| Compound | Symmetry | System | Functional | Remark | Result |
|---|---|---|---|---|---|
| alpha-MnSe | Fm-3m | - | r2SCAN | not the ground state | DOS near E_F (about ±0.2 eV) 0.182 states/eV per atom; average Fermi velocity 3.995 10⁵ m/s; spin polarization near the Fermi level 27.94 %; largest atomic spin magnetic moment 4.380 Bohr magnetons |
| SnGeSi2P4 | I-4, No. 82 | - | r2SCAN+rVV10 | - | DOS near E_F (about ±0.2 eV) 0.316 states/eV per atom |
| SrPd2Sb2 | P4/nmm | on the lattice of LaPd2Sb2 | PBEsol | - | DOS near E_F (about ±0.2 eV) 0.465 states/eV per atom |
| Li-Mg compound Li2Mg | Cmcm, No. 63 | lattice fixed to that of Li2In | PW91 | - | DOS near E_F (about ±0.2 eV) 0.466 states/eV per atom |
| layered LiNiO2 | R-3m | - | WC | - | DOS near E_F (about ±0.2 eV) 0.594 states/eV per atom; average Fermi velocity 1.644 10⁵ m/s; spin polarization near the Fermi level 99.98 %; largest atomic spin magnetic moment 0.770 Bohr magnetons |
| Ni3Au2Cd3 | Pmmm | - | PBE | doubtful | DOS near E_F (about ±0.2 eV) 0.418 states/eV per atom |
| Co-Ag-Al compound CoAgAl | P3m1, No. 156 | - | r2SCAN | - | DOS near E_F (about ±0.2 eV) 0.385 states/eV per atom; average Fermi velocity 5.279 10⁵ m/s; spin polarization near the Fermi level -8.07 %; largest atomic spin magnetic moment 1.642 Bohr magnetons |
| GeSi4C | Imm2, No. 44 | uniaxial [001] strain of +2%, laterally clamped | LDA | - | DOS near E_F (about ±0.2 eV) 0.061 states/eV per atom; E(ε) − E(0) 4.004 meV per atom; uniaxial tensile stress (negative in compression) 3.840 GPa |
| lanthanum manganese gold silicide (La2Mn3AuSi4) | P-4m2, No. 115 | - | r2SCAN | - | DOS near E_F (about ±0.2 eV) 0.341 states/eV per atom; spin polarization near the Fermi level -12.20 %; largest atomic spin magnetic moment 3.791 Bohr magnetons |
| tantalum germanide (TaGe) | P63/mmc, No. 194 | - | PBEsol | - | DOS near E_F (about ±0.2 eV) 0.809 states/eV per atom; average Fermi velocity 4.221 10⁵ m/s |
| Si2CGe | Pmm2 | - | PBEsol+D3 | - | DOS near E_F (about ±0.2 eV) 0.172 states/eV per atom; average Fermi velocity 5.399 10⁵ m/s |
| Nb-Ni compound NbNi | R-3m, No. 166 | - | PBE | - | DOS near E_F (about ±0.2 eV) 1.015 states/eV per atom; average Fermi velocity 4.334 10⁵ m/s |
| ordered In0.75Ga0.25Bi | P-43m, No. 215 | - | PBE | - | DOS near E_F (about ±0.2 eV) 0.074 states/eV per atom |
| InB3N3P | P3m1, No. 156 | - | r2SCAN+rVV10 | - | DOS near E_F (about ±0.2 eV) 0.272 states/eV per atom |
| NbMoN2 | P-3m1 | -3% uniaxial strain along [0001], other dimensions held | revTPSS | - | DOS near E_F (about ±0.2 eV) 0.388 states/eV per atom |
| ordered Cu3Al0.5Ga0.5 | Pmm2, No. 25 | - | optB88-vdW | - | DOS near E_F (about ±0.2 eV) 0.324 states/eV per atom |